Relaxed structures from a DFT study of the etch step (*Si)(*SiH)Si(OH)2 + H2O(g) + NH3(g) → (*Si)Si(OH)3 + *SiH2 + NH3(g) (H2O breaking the Si-Si chain bond, with NH3 as the proton's relay; once the site has reacted with 1 H2O) on Si(110), with one H on each top Si atom

They can include metastable forms, forms that only their symmetry keeps from distorting, and reference structures, such as a clean host or a free molecule. Many lattices were held, and may come from another functional. Learned potentials proposed many of the starting structures, and made any amorphous part.

A slab (31 H, 1 N, 3 O and 60 Si atoms), relaxed in r2SCAN+rVV10 with the first 24 atoms held:
95
Lattice="11.531 0 0 0 10.8715 0 0 0 27.5" pbc="T T F"
H 0 0.874 6
H 3.844 0.874 6
H 7.687 0.874 6
H 1.922 3.203 6
H 5.766 3.203 6
H 9.609 3.203 6
H 0 6.309 6
H 3.844 6.309 6
H 7.687 6.309 6
H 1.922 8.639 6
H 5.766 8.639 6
H 9.609 8.639 6
Si 0 0 7.214
Si 3.844 0 7.214
Si 7.687 0 7.214
Si 1.922 4.077 7.214
Si 5.766 4.077 7.214
Si 9.609 4.077 7.214
Si 0 5.436 7.214
Si 3.844 5.436 7.214
Si 7.687 5.436 7.214
Si 1.922 9.513 7.214
Si 5.766 9.513 7.214
Si 9.609 9.513 7.214
Si 3.851 1.362 9.124
Si 7.681 1.362 9.121
Si 11.526 1.366 9.122
Si 1.925 2.715 9.126
Si 5.765 2.73 9.135
Si 9.602 2.72 9.127
Si 0.001 6.796 9.124
Si 3.846 6.793 9.126
Si 7.687 6.789 9.138
Si 5.768 8.148 9.118
Si 9.608 8.149 9.126
Si 1.923 8.152 9.125
Si 7.688 0.008 11.04
Si 11.525 0.005 11.036
Si 1.926 4.083 11.042
Si 9.604 4.084 11.045
Si -0.001 5.432 11.037
Si 3.867 5.409 11.027
Si 1.923 9.537 11.024
Si 5.768 9.524 11.017
Si 9.603 9.515 11.038
Si 3.851 0.017 11.052
Si 5.77 4.02 11.102
Si 7.663 5.414 11.053
Si 0.005 1.382 12.942
Si 3.945 1.415 12.942
Si 7.611 1.409 12.919
Si 1.965 2.691 12.935
Si 9.582 2.699 12.942
Si 3.837 6.843 12.889
Si 11.524 6.798 12.95
Si 1.899 8.182 12.94
Si 5.767 8.18 12.944
Si 7.659 6.789 12.967
Si 9.596 8.15 12.958
Si 5.786 2.88 13.158
Si 0.008 0.019 14.843
Si 3.851 0.026 14.836
Si 7.691 0.019 14.81
Si 1.906 4.042 14.85
Si 0 5.409 14.845
Si 5.767 9.549 14.839
Si 1.93 9.554 14.847
Si 9.616 9.556 14.841
Si 9.621 4.055 14.855
Si 3.553 5.68 14.886
Si 7.915 5.654 15.022
H 4.92 4.985 15.166
H 6.101 2.698 15.647
H 7.686 0.873 16.043
H 8.425 6.684 15.986
H 5.784 8.637 16.025
H 0.008 0.883 16.064
H 3.858 0.867 16.074
H 9.636 3.215 16.091
H 1.96 3.254 16.116
H 0.01 6.254 16.08
H 3.431 6.585 16.064
H 1.919 8.697 16.075
H 9.633 8.731 16.091
Si 6.158 4.765 16.28
O 6.045 3.165 16.502
O 5.755 5.433 17.66
H 8.07 9.347 17.677
H 5.639 6.406 17.909
H 4.575 8.222 18.021
H 7.123 10.557 18.214
H 6.069 8.493 18.423
N 7.396 9.596 18.396
O 5.324 7.819 18.471
H 7.891 9.592 19.282

A slab (31 H, 1 N, 3 O and 60 Si atoms), relaxed in r2SCAN+rVV10 with the first 24 atoms held:
95
Lattice="11.531 0 0 0 10.8715 0 0 0 27.5" pbc="T T F"
H 0 0.874 6
H 3.844 0.874 6
H 7.687 0.874 6
H 1.922 3.203 6
H 5.766 3.203 6
H 9.609 3.203 6
H 0 6.309 6
H 3.844 6.309 6
H 7.687 6.309 6
H 1.922 8.639 6
H 5.766 8.639 6
H 9.609 8.639 6
Si 0 0 7.214
Si 3.844 0 7.214
Si 7.687 0 7.214
Si 1.922 4.077 7.214
Si 5.766 4.077 7.214
Si 9.609 4.077 7.214
Si 0 5.436 7.214
Si 3.844 5.436 7.214
Si 7.687 5.436 7.214
Si 1.922 9.513 7.214
Si 5.766 9.513 7.214
Si 9.609 9.513 7.214
Si 3.853 1.363 9.123
Si 7.678 1.363 9.125
Si 11.524 1.372 9.116
Si 1.925 2.716 9.125
Si 5.764 2.736 9.148
Si 9.599 2.721 9.124
Si 0.002 6.796 9.123
Si 3.85 6.791 9.124
Si 7.686 6.787 9.136
Si 1.926 8.149 9.122
Si 5.769 8.148 9.12
Si 9.609 8.147 9.126
Si 3.854 0.018 11.049
Si 7.692 0.007 11.046
Si 11.528 0.007 11.023
Si 1.932 4.086 11.037
Si 9.604 4.083 11.042
Si 0.001 5.431 11.037
Si 3.87 5.417 11.03
Si 7.656 5.406 11.046
Si 1.922 9.544 11.011
Si 5.771 9.525 11.021
Si 9.608 9.514 11.037
Si 5.763 4.011 11.134
Si 0.027 1.385 12.924
Si 3.957 1.414 12.938
Si 7.612 1.403 12.931
Si 1.983 2.698 12.931
Si 9.595 2.678 12.925
Si 3.804 6.857 12.886
Si 1.886 8.198 12.921
Si 5.747 8.173 12.943
Si 7.642 6.786 12.95
Si 11.526 6.796 12.952
Si 9.589 8.138 12.953
Si 5.795 2.875 13.211
Si 0.016 0.031 14.829
Si 3.841 0.032 14.834
Si 7.69 0.018 14.832
Si 1.976 4.058 14.839
Si 9.677 4.051 14.812
Si 0.057 5.388 14.835
Si 1.926 9.552 14.839
Si 5.757 9.554 14.837
Si 9.624 9.568 14.82
Si 3.679 5.642 14.859
Si 7.971 5.64 14.978
H 5.023 5.087 15.13
H 8.726 6.71 15.746
H 5.875 3.138 15.752
H 3.425 6.587 16.009
H 3.854 0.873 16.072
H 7.687 0.852 16.078
H 11.522 0.886 16.058
H 2.005 3.24 16.09
H 9.651 3.219 16.065
H 0.021 6.225 16.079
H 1.903 8.69 16.063
H 5.745 8.662 16.053
H 9.687 8.762 16.09
O 6.063 3.403 16.681
Si 6.751 4.864 16.81
H 4.956 6.226 17.046
H 8.2 7.714 17.053
O 5.769 6.018 17.533
H 6.772 7.263 17.823
H 8.628 4.271 17.854
N 7.63 7.894 17.899
H 7.375 8.879 17.921
O 7.887 4.864 18.017
H 8.171 7.627 18.717

A slab (31 H, 1 N, 3 O and 60 Si atoms), relaxed in r2SCAN+rVV10 with the first 24 atoms held:
95
Lattice="11.531 0 0 0 10.8715 0 0 0 27.5" pbc="T T F"
H 0 0.874 6
H 3.844 0.874 6
H 7.687 0.874 6
H 1.922 3.203 6
H 5.766 3.203 6
H 9.609 3.203 6
H 0 6.309 6
H 3.844 6.309 6
H 7.687 6.309 6
H 1.922 8.639 6
H 5.766 8.639 6
H 9.609 8.639 6
Si 0 0 7.214
Si 3.844 0 7.214
Si 7.687 0 7.214
Si 1.922 4.077 7.214
Si 5.766 4.077 7.214
Si 9.609 4.077 7.214
Si 0 5.436 7.214
Si 3.844 5.436 7.214
Si 7.687 5.436 7.214
Si 1.922 9.513 7.214
Si 5.766 9.513 7.214
Si 9.609 9.513 7.214
Si 3.854 1.364 9.122
Si 7.678 1.363 9.126
Si 11.524 1.372 9.116
Si 1.926 2.716 9.125
Si 5.764 2.737 9.148
Si 9.599 2.722 9.124
Si 0.002 6.796 9.123
Si 3.851 6.791 9.125
Si 7.687 6.787 9.137
Si 1.927 8.15 9.122
Si 5.77 8.148 9.119
Si 9.609 8.148 9.126
Si 3.855 0.019 11.048
Si 7.694 0.007 11.047
Si 11.529 0.008 11.023
Si 1.932 4.089 11.035
Si 9.603 4.084 11.042
Si 0.001 5.432 11.037
Si 3.87 5.418 11.032
Si 7.657 5.407 11.049
Si 1.923 9.545 11.011
Si 5.773 9.527 11.018
Si 9.609 9.514 11.037
Si 5.765 4.012 11.134
Si 0.028 1.389 12.923
Si 3.958 1.422 12.932
Si 7.612 1.403 12.934
Si 1.984 2.703 12.929
Si 9.595 2.679 12.925
Si 3.804 6.857 12.888
Si 1.887 8.2 12.923
Si 5.747 8.171 12.937
Si 7.644 6.785 12.957
Si 11.529 6.796 12.953
Si 9.591 8.137 12.952
Si 5.797 2.879 13.214
Si 0.016 0.036 14.827
Si 3.839 0.043 14.826
Si 7.691 0.011 14.834
Si 9.681 4.05 14.813
Si 1.982 4.06 14.839
Si 0.061 5.388 14.837
Si 1.927 9.559 14.839
Si 5.748 9.558 14.824
Si 9.63 9.566 14.819
Si 3.683 5.646 14.865
Si 7.978 5.641 14.99
H 5.028 5.097 15.139
H 5.877 3.15 15.775
H 8.741 6.708 15.755
H 3.421 6.592 16.011
H 5.702 8.66 16.035
H 7.684 0.842 16.084
H 3.86 0.882 16.067
H 11.52 0.889 16.057
H 2.007 3.238 16.088
H 9.658 3.213 16.062
H 0.026 6.226 16.079
H 1.91 8.7 16.064
H 9.706 8.76 16.088
O 6.068 3.415 16.703
Si 6.768 4.871 16.832
H 4.969 6.223 17.077
H 8.246 7.696 17.103
O 5.79 6.027 17.555
H 7.234 8.931 17.558
H 6.78 7.303 17.824
N 7.578 8.009 17.828
H 8.65 4.276 17.87
O 7.905 4.863 18.033
H 8.042 8.035 18.732

A slab (31 H, 1 N, 3 O and 60 Si atoms), relaxed in r2SCAN+rVV10 with the first 24 atoms held:
95
Lattice="11.531 0 0 0 10.8715 0 0 0 27.5" pbc="T T F"
H 0 0.874 6
H 3.844 0.874 6
H 7.687 0.874 6
H 1.922 3.203 6
H 5.766 3.203 6
H 9.609 3.203 6
H 0 6.309 6
H 3.844 6.309 6
H 7.687 6.309 6
H 1.922 8.639 6
H 5.766 8.639 6
H 9.609 8.639 6
Si 0 0 7.214
Si 3.844 0 7.214
Si 7.687 0 7.214
Si 1.922 4.077 7.214
Si 5.766 4.077 7.214
Si 9.609 4.077 7.214
Si 0 5.436 7.214
Si 3.844 5.436 7.214
Si 7.687 5.436 7.214
Si 1.922 9.513 7.214
Si 5.766 9.513 7.214
Si 9.609 9.513 7.214
Si 3.86 1.37 9.124
Si 7.672 1.368 9.125
Si 11.526 1.391 9.095
Si 1.934 2.712 9.107
Si 9.591 2.714 9.106
Si 3.865 6.782 9.126
Si 7.673 6.771 9.146
Si 11.528 6.794 9.117
Si 1.93 8.143 9.113
Si 9.599 8.145 9.122
Si 5.773 8.153 9.122
Si 5.766 2.747 9.219
Si 3.861 0.008 11.032
Si 7.692 0.015 11.037
Si 11.523 0.05 10.998
Si 1.938 4.069 11.013
Si 9.582 4.052 11.022
Si 3.863 5.417 11.046
Si 11.518 5.379 10.991
Si 5.781 9.529 11.024
Si 9.626 9.547 11.006
Si 1.902 9.572 10.973
Si 7.672 5.419 11.087
Si 5.769 4.035 11.28
Si 3.795 6.924 12.824
Si 1.829 8.152 12.804
Si 0.001 1.396 12.926
Si 1.951 2.703 12.919
Si 11.503 6.754 12.861
Si 9.624 8.144 12.869
Si 5.79 8.162 12.919
Si 3.847 1.307 12.999
Si 7.709 1.3 13.011
Si 9.59 2.727 12.957
Si 7.715 6.809 12.962
Si 5.786 2.621 13.35
Si 1.967 4.153 14.747
Si 3.754 5.665 14.743
Si 0 0.002 14.794
Si 9.596 4.201 14.778
H 5.122 5.094 14.768
Si 0.028 5.439 14.794
Si 1.793 9.386 14.751
Si 9.693 9.451 14.794
Si 3.715 10.655 14.779
Si 5.771 9.487 14.858
Si 7.775 10.74 14.872
Si 7.927 5.847 15.079
H 8.934 6.852 15.587
Si 5.801 2.758 15.891
H 3.397 0.571 16.03
H 0.04 0.817 16.048
H 2.002 3.322 16.008
H 9.655 3.292 15.986
H 0.061 6.307 16.01
H 3.626 6.514 15.969
H 1.752 8.51 15.961
H 7.993 0.705 16.083
H 5.748 8.579 16.053
H 9.839 8.662 16.05
O 5.695 1.218 16.441
H 7.97 3.302 16.353
H 3.663 3.382 16.448
H 4.785 0.911 16.578
H 6.618 5.861 16.568
O 7.071 3.359 16.707
O 4.584 3.559 16.691
H 5.264 5.098 17.403
N 5.952 5.855 17.537
H 5.497 6.755 17.655
H 6.55 5.638 18.328

A slab (31 H, 1 N, 3 O and 60 Si atoms), relaxed in r2SCAN+rVV10 with the first 24 atoms held:
95
Lattice="11.531 0 0 0 10.8715 0 0 0 27.5" pbc="T T F"
H 0 0.874 6
H 3.844 0.874 6
H 7.687 0.874 6
H 1.922 3.203 6
H 5.766 3.203 6
H 9.609 3.203 6
H 0 6.309 6
H 3.844 6.309 6
H 7.687 6.309 6
H 1.922 8.639 6
H 5.766 8.639 6
H 9.609 8.639 6
Si 0 0 7.214
Si 3.844 0 7.214
Si 7.687 0 7.214
Si 1.922 4.077 7.214
Si 5.766 4.077 7.214
Si 9.609 4.077 7.214
Si 0 5.436 7.214
Si 3.844 5.436 7.214
Si 7.687 5.436 7.214
Si 1.922 9.513 7.214
Si 5.766 9.513 7.214
Si 9.609 9.513 7.214
Si 3.861 1.372 9.121
Si 7.674 1.368 9.129
Si 11.522 1.393 9.097
Si 1.933 2.711 9.11
Si 9.589 2.719 9.117
Si 3.863 6.781 9.122
Si 7.674 6.77 9.145
Si 11.53 6.791 9.115
Si 1.929 8.144 9.113
Si 9.601 8.141 9.117
Si 5.773 8.154 9.125
Si 5.767 2.747 9.21
Si 3.859 0.016 11.032
Si 7.695 0.018 11.047
Si 11.518 0.057 11.004
Si 1.939 4.059 11.023
Si 3.858 5.418 11.039
Si 11.524 5.374 10.986
Si 5.781 9.533 11.027
Si 9.623 9.547 10.994
Si 1.901 9.588 10.961
Si 9.589 4.045 11.05
Si 7.673 5.407 11.079
Si 5.765 4.03 11.261
Si 11.528 6.772 12.833
Si 3.774 6.935 12.806
Si 1.836 8.188 12.795
Si 1.943 2.705 12.946
Si 7.705 6.842 12.924
Si 9.643 8.145 12.852
Si 5.763 8.177 12.929
Si 3.841 1.307 13.003
Si 7.712 1.286 13.034
Si 0.001 1.379 12.953
Si 9.594 2.718 12.999
Si 5.786 2.616 13.304
H 5.004 4.856 14.318
Si 3.791 5.619 14.678
Si 1.962 4.173 14.77
Si 0.043 5.484 14.77
Si 1.816 9.384 14.769
Si 9.686 9.415 14.794
Si 3.731 10.666 14.799
Si 11.527 10.839 14.819
Si 9.668 4.153 14.863
Si 5.754 9.452 14.899
Si 7.758 10.693 14.882
Si 7.969 5.764 14.979
H 6.634 5.333 15.436
Si 5.881 2.818 15.784
H 3.973 6.388 15.935
H 3.419 0.591 16.044
H 2.014 3.368 16.043
H 0.064 6.368 15.974
H 8.422 6.783 15.967
H 1.794 8.474 15.954
H 9.804 8.558 16.009
H 8.004 0.591 16.132
H 0.011 0.787 16.07
H 9.875 3.352 16.102
H 5.729 8.52 16.067
O 7.374 3.211 16.328
O 5.709 1.317 16.422
H 3.888 3.571 16.539
H 4.802 1.011 16.568
O 4.828 3.787 16.593
H 7.797 2.469 16.776
H 5.563 5.59 17.78
H 6.945 6.409 18.015
N 5.935 6.486 18.083
H 5.72 6.577 19.07

A slab (31 H, 1 N, 3 O and 60 Si atoms), relaxed in r2SCAN+rVV10 with the first 24 atoms held:
95
Lattice="11.531 0 0 0 10.8715 0 0 0 27.5" pbc="T T F"
H 0 0.874 6
H 3.844 0.874 6
H 7.687 0.874 6
H 1.922 3.203 6
H 5.766 3.203 6
H 9.609 3.203 6
H 0 6.309 6
H 3.844 6.309 6
H 7.687 6.309 6
H 1.922 8.639 6
H 5.766 8.639 6
H 9.609 8.639 6
Si 0 0 7.214
Si 3.844 0 7.214
Si 7.687 0 7.214
Si 1.922 4.077 7.214
Si 5.766 4.077 7.214
Si 9.609 4.077 7.214
Si 0 5.436 7.214
Si 3.844 5.436 7.214
Si 7.687 5.436 7.214
Si 1.922 9.513 7.214
Si 5.766 9.513 7.214
Si 9.609 9.513 7.214
Si 3.854 1.365 9.124
Si 7.679 1.364 9.129
Si 11.514 1.377 9.111
Si 1.924 2.708 9.118
Si 9.595 2.724 9.119
Si 0.006 6.792 9.119
Si 3.854 6.788 9.122
Si 7.684 6.784 9.138
Si 9.611 8.141 9.116
Si 1.929 8.152 9.122
Si 5.771 8.153 9.125
Si 5.762 2.736 9.165
Si 3.86 0.018 11.046
Si 11.508 0.028 11.022
Si 1.937 4.061 11.032
Si 9.607 4.068 11.044
Si 0.013 5.406 11.015
Si 3.843 5.437 11.043
Si 5.777 9.52 11.038
Si 9.61 9.497 11.027
Si 1.902 9.582 10.986
Si 7.704 10.865 11.038
Si 5.767 4.056 11.145
Si 7.677 5.415 11.059
Si 0.006 6.788 12.897
Si 3.729 6.921 12.853
Si 5.732 8.144 12.937
Si 9.592 8.076 12.902
Si 1.844 8.25 12.881
Si 7.73 1.308 12.987
Si 0.023 1.362 12.961
Si 3.88 1.357 12.985
Si 1.955 2.716 12.963
Si 9.63 2.711 12.966
Si 7.638 6.75 12.986
Si 5.825 2.682 13.107
H 5.056 5.017 14.233
Si 3.766 5.59 14.741
Si 1.964 4.118 14.844
Si 9.677 4.137 14.834
Si 0.059 5.464 14.822
Si 9.68 9.396 14.804
Si 1.923 9.519 14.85
Si 7.769 10.708 14.834
Si 7.715 5.422 14.94
Si 5.771 9.484 14.859
Si 3.856 10.842 14.875
Si 11.527 10.84 14.853
Si 6.132 3.689 15.281
H 3.985 6.427 15.948
H 0.038 6.34 16.033
H 9.702 8.541 16.03
H 1.909 8.591 16.022
H 7.929 0.53 16.139
H 3.846 0.837 16.094
H 11.453 0.817 16.082
H 7.896 2.543 16.133
H 1.979 3.302 16.092
H 9.729 3.256 16.053
H 7.816 6.33 16.126
H 5.759 8.606 16.073
O 4.777 3.882 16.184
O 6.951 2.643 16.294
H 4.602 3.369 17.031
H 6.381 0.981 17.548
H 5.483 10.537 17.936
N 5.843 0.544 18.295
O 4.1 2.605 18.349
H 4.698 1.805 18.461
H 6.491 0.318 19.042
H 4.204 3.132 19.146

A slab (31 H, 1 N, 3 O and 60 Si atoms), relaxed in r2SCAN+rVV10 with the first 24 atoms held:
95
Lattice="11.531 0 0 0 10.8715 0 0 0 27.5" pbc="T T F"
H 0 0.874 6
H 3.844 0.874 6
H 7.687 0.874 6
H 1.922 3.203 6
H 5.766 3.203 6
H 9.609 3.203 6
H 0 6.309 6
H 3.844 6.309 6
H 7.687 6.309 6
H 1.922 8.639 6
H 5.766 8.639 6
H 9.609 8.639 6
Si 0 0 7.214
Si 3.844 0 7.214
Si 7.687 0 7.214
Si 1.922 4.077 7.214
Si 5.766 4.077 7.214
Si 9.609 4.077 7.214
Si 0 5.436 7.214
Si 3.844 5.436 7.214
Si 7.687 5.436 7.214
Si 1.922 9.513 7.214
Si 5.766 9.513 7.214
Si 9.609 9.513 7.214
Si 3.853 1.365 9.122
Si 7.683 1.36 9.139
Si 11.514 1.377 9.111
Si 1.924 2.707 9.117
Si 9.597 2.724 9.125
Si 0.003 6.79 9.121
Si 3.852 6.792 9.12
Si 7.686 6.785 9.134
Si 9.61 8.144 9.117
Si 1.924 8.152 9.122
Si 5.772 8.154 9.125
Si 5.765 2.73 9.155
Si 3.858 0.017 11.043
Si 11.507 0.033 11.025
Si 1.931 4.056 11.033
Si 0.009 5.403 11.018
Si 3.84 5.427 11.031
Si 5.781 9.528 11.032
Si 9.611 9.505 11.025
Si 1.902 9.583 10.986
Si 7.706 0.005 11.067
Si 5.768 4.057 11.121
Si 9.606 4.056 11.063
Si 7.683 5.413 11.05
Si 3.749 6.927 12.826
Si 0.014 6.791 12.895
Si 5.747 8.148 12.924
Si 9.604 8.087 12.895
Si 1.852 8.25 12.88
Si 3.871 1.348 12.987
Si 7.723 1.299 13.042
Si 0.009 1.361 12.97
Si 1.946 2.707 12.963
Si 9.616 2.714 13.005
Si 7.654 6.762 12.961
Si 5.809 2.68 13.066
H 5.028 5.021 14.393
Si 3.705 5.636 14.729
Si 1.951 4.116 14.838
Si 0.049 5.468 14.818
Si 9.665 9.391 14.809
Si 1.921 9.52 14.85
Si 9.675 4.133 14.886
Si 7.731 5.444 14.912
Si 5.77 9.458 14.86
Si 7.751 10.703 14.912
Si 3.865 10.828 14.878
Si 11.517 10.83 14.854
Si 6.171 3.685 15.202
O 7.131 2.54 15.908
H 0.071 6.352 16.025
H 3.876 6.436 15.973
H 9.724 8.514 16.02
H 1.909 8.589 16.021
H 3.869 0.82 16.1
H 11.455 0.809 16.084
H 1.995 3.315 16.096
H 9.769 3.308 16.125
H 7.794 6.38 16.082
H 5.723 8.552 16.053
H 7.879 0.404 16.274
O 4.942 3.823 16.334
H 7.164 2.587 16.886
H 5.078 3.214 17.075
H 5.43 5.591 17.711
H 6.844 6.293 18.105
N 6.098 5.71 18.471
O 6.568 3.029 18.55
H 6.497 4.022 18.676
H 5.634 6.237 19.203
H 6.904 2.659 19.37

A slab (31 H, 1 N, 3 O and 60 Si atoms), relaxed in r2SCAN+rVV10 with the first 24 atoms held:
95
Lattice="11.531 0 0 0 10.8715 0 0 0 27.5" pbc="T T F"
H 0 0.874 6
H 3.844 0.874 6
H 7.687 0.874 6
H 1.922 3.203 6
H 5.766 3.203 6
H 9.609 3.203 6
H 0 6.309 6
H 3.844 6.309 6
H 7.687 6.309 6
H 1.922 8.639 6
H 5.766 8.639 6
H 9.609 8.639 6
Si 0 0 7.214
Si 3.844 0 7.214
Si 7.687 0 7.214
Si 1.922 4.077 7.214
Si 5.766 4.077 7.214
Si 9.609 4.077 7.214
Si 0 5.436 7.214
Si 3.844 5.436 7.214
Si 7.687 5.436 7.214
Si 1.922 9.513 7.214
Si 5.766 9.513 7.214
Si 9.609 9.513 7.214
Si 3.853 1.366 9.124
Si 7.68 1.364 9.131
Si 11.514 1.378 9.111
Si 1.923 2.709 9.119
Si 9.595 2.724 9.119
Si 0.006 6.791 9.119
Si 3.853 6.788 9.122
Si 7.684 6.785 9.136
Si 9.612 8.141 9.116
Si 1.928 8.152 9.122
Si 5.77 8.153 9.125
Si 5.762 2.735 9.163
Si 3.859 0.021 11.047
Si 11.509 0.03 11.023
Si 1.934 4.06 11.036
Si 9.606 4.066 11.046
Si 0.011 5.408 11.017
Si 3.841 5.433 11.041
Si 5.776 9.524 11.034
Si 9.612 9.5 11.025
Si 1.904 9.583 10.986
Si 7.706 10.864 11.041
Si 5.768 4.055 11.141
Si 7.678 5.415 11.056
Si 3.732 6.923 12.846
Si 0.006 6.797 12.895
Si 5.731 8.148 12.93
Si 9.593 8.088 12.905
Si 1.846 8.255 12.883
Si 7.731 1.297 12.997
Si 0.022 1.36 12.965
Si 3.879 1.352 12.994
Si 1.955 2.714 12.967
Si 9.628 2.708 12.969
Si 7.641 6.763 12.973
Si 5.828 2.673 13.095
H 5.033 4.98 14.243
Si 3.755 5.594 14.731
Si 1.96 4.119 14.847
Si 9.679 4.149 14.829
Si 0.061 5.473 14.817
Si 9.669 9.402 14.816
Si 7.713 5.43 14.918
Si 1.92 9.522 14.856
Si 5.761 9.469 14.86
Si 7.748 10.702 14.857
Si 3.857 10.839 14.888
Si 11.521 10.839 14.859
Si 6.147 3.68 15.257
H 0.042 6.348 16.029
H 3.998 6.4 15.955
H 9.703 8.532 16.033
H 1.904 8.586 16.022
H 3.862 0.83 16.109
H 11.451 0.823 16.083
H 7.939 2.517 16.071
H 1.969 3.31 16.098
H 9.736 3.281 16.056
H 7.808 6.331 16.114
H 5.751 8.58 16.063
H 7.855 0.516 16.171
O 4.804 3.809 16.199
O 7.01 2.672 16.272
H 4.834 3.302 17.068
H 5.833 2.016 18.158
H 7.323 4.913 18.336
H 5.861 5.621 18.326
O 5.137 2.591 18.503
H 5.634 3.391 18.818
N 6.463 5.008 18.868
H 6.695 5.496 19.726

A slab (31 H, 1 N, 3 O and 60 Si atoms), relaxed in r2SCAN+rVV10 with the first 24 atoms held:
95
Lattice="11.531 0 0 0 10.8715 0 0 0 27.5" pbc="T T F"
H 0 0.874 6
H 3.844 0.874 6
H 7.687 0.874 6
H 1.922 3.203 6
H 5.766 3.203 6
H 9.609 3.203 6
H 0 6.309 6
H 3.844 6.309 6
H 7.687 6.309 6
H 1.922 8.639 6
H 5.766 8.639 6
H 9.609 8.639 6
Si 0 0 7.214
Si 3.844 0 7.214
Si 7.687 0 7.214
Si 1.922 4.077 7.214
Si 5.766 4.077 7.214
Si 9.609 4.077 7.214
Si 0 5.436 7.214
Si 3.844 5.436 7.214
Si 7.687 5.436 7.214
Si 1.922 9.513 7.214
Si 5.766 9.513 7.214
Si 9.609 9.513 7.214
Si 3.854 1.365 9.122
Si 7.682 1.36 9.139
Si 11.514 1.377 9.111
Si 1.924 2.706 9.117
Si 9.595 2.724 9.123
Si 0.003 6.791 9.119
Si 3.853 6.791 9.121
Si 7.685 6.785 9.134
Si 9.609 8.144 9.117
Si 1.925 8.152 9.121
Si 5.772 8.154 9.125
Si 5.765 2.731 9.158
Si 3.859 0.015 11.041
Si 11.505 0.032 11.025
Si 1.932 4.058 11.032
Si 0.008 5.402 11.014
Si 3.841 5.429 11.034
Si 5.782 9.527 11.034
Si 9.608 9.504 11.026
Si 1.901 9.585 10.983
Si 7.705 0.006 11.068
Si 5.767 4.055 11.128
Si 9.603 4.058 11.057
Si 7.68 5.412 11.051
Si 3.745 6.928 12.831
Si 0.013 6.796 12.885
Si 9.598 8.083 12.896
Si 5.744 8.151 12.929
Si 1.852 8.253 12.876
Si 3.873 1.348 12.984
Si 7.722 1.299 13.045
Si 0.008 1.362 12.968
Si 1.948 2.704 12.958
Si 9.615 2.715 12.995
Si 7.647 6.757 12.965
Si 5.81 2.681 13.079
H 5.048 5.063 14.409
Si 3.712 5.647 14.741
Si 1.966 4.114 14.83
Si 0.06 5.46 14.798
Si 9.665 9.389 14.808
Si 1.918 9.521 14.847
Si 9.677 4.135 14.873
Si 7.725 5.443 14.922
Si 5.773 9.462 14.866
Si 7.755 10.706 14.917
Si 3.864 10.826 14.873
Si 11.515 10.832 14.854
Si 6.18 3.679 15.221
O 7.107 2.52 15.934
H 0.087 6.346 16.01
H 3.849 6.45 15.983
H 9.729 8.509 16.02
H 1.904 8.589 16.017
H 3.862 0.821 16.096
H 11.451 0.808 16.084
H 1.992 3.313 16.089
H 9.785 3.299 16.104
H 7.757 6.391 16.082
H 5.724 8.557 16.057
H 7.895 0.411 16.275
O 4.928 3.826 16.328
H 7.514 2.758 16.805
H 4.917 3.064 16.918
H 10.303 5.585 17.646
H 8.968 6.433 17.996
O 8.123 3.282 18.305
H 8.633 4.14 18.328
N 9.544 5.661 18.319
H 7.484 3.344 19.02
H 9.964 5.947 19.198

A slab (28 H, 3 O and 60 Si atoms), relaxed in r2SCAN+rVV10 with the first 24 atoms held:
91
Lattice="11.531 0 0 0 10.8715 0 0 0 27.5" pbc="T T F"
H 0 0.874 6
H 3.844 0.874 6
H 7.687 0.874 6
H 1.922 3.203 6
H 5.766 3.203 6
H 9.609 3.203 6
H 0 6.309 6
H 3.844 6.309 6
H 7.687 6.309 6
H 1.922 8.639 6
H 5.766 8.639 6
H 9.609 8.639 6
Si 0 0 7.214
Si 3.844 0 7.214
Si 7.687 0 7.214
Si 1.922 4.077 7.214
Si 5.766 4.077 7.214
Si 9.609 4.077 7.214
Si 0 5.436 7.214
Si 3.844 5.436 7.214
Si 7.687 5.436 7.214
Si 1.922 9.513 7.214
Si 5.766 9.513 7.214
Si 9.609 9.513 7.214
Si 0.004 1.392 9.097
Si 3.856 1.364 9.132
Si 7.668 1.37 9.121
Si 1.939 2.718 9.118
Si 9.594 2.711 9.112
Si 0.002 6.791 9.112
Si 3.857 6.778 9.137
Si 7.672 6.781 9.133
Si 1.929 8.146 9.117
Si 9.605 8.142 9.111
Si 5.762 8.154 9.125
Si 5.76 2.744 9.203
Si 7.677 0.009 11.027
Si 0.003 0.061 11.008
Si 1.947 4.055 11.044
Si 9.597 4.052 11.032
Si 0.004 5.375 10.981
Si 7.678 5.403 11.05
Si 5.756 9.529 11.03
Si 1.905 9.559 10.989
Si 9.627 9.576 10.963
Si 3.841 0.019 11.058
Si 3.858 5.418 11.067
Si 5.763 4.035 11.241
Si 11.511 6.769 12.827
Si 7.721 6.887 12.845
Si 1.86 8.15 12.836
Si 9.666 8.176 12.804
Si 0.006 1.407 12.942
Si 3.799 6.863 12.903
Si 5.761 8.169 12.933
Si 3.83 1.299 13.044
Si 7.7 1.295 12.994
Si 1.943 2.73 12.99
Si 9.572 2.718 12.97
Si 5.774 2.625 13.259
Si 9.756 9.433 14.748
Si 9.551 4.133 14.844
Si 11.464 5.473 14.753
Si 1.863 9.405 14.777
Si 7.825 10.691 14.82
Si 0.047 10.869 14.796
Si 1.835 4.155 14.855
H 4.946 4.963 14.934
Si 3.632 5.65 14.882
Si 8.048 5.923 14.921
Si 5.813 9.458 14.89
Si 3.797 10.672 14.878
H 6.696 5.836 15.536
Si 5.596 2.829 15.707
H 8.723 6.909 15.803
H 11.456 6.365 15.953
H 1.762 8.52 15.976
H 9.869 8.608 15.983
H 8.148 0.609 16.055
H 0.024 0.804 16.055
O 4.024 3.067 16.117
H 9.576 3.337 16.104
H 1.593 3.373 16.098
H 3.577 6.557 16.063
H 5.834 8.523 16.056
H 3.555 0.505 16.166
O 5.847 1.324 16.314
H 6.695 4.637 16.471
H 6.742 1.185 16.648
H 3.665 2.333 16.632
O 6.626 3.686 16.628
